First-principles data

tetragonal MgNiP (magnesium nickel phosphide) [P4/nmm], (100) surface plane, film thickness 11.3 Å by r2SCAN => D(E) averaged from about 0.2 eV below to about 0.2 eV above EF 0.576 states/eV per atom
Sr2AlGeAs [P21/m], (010) surface, 12.8 Å film by r2SCAN => ionization potential 3.32 eV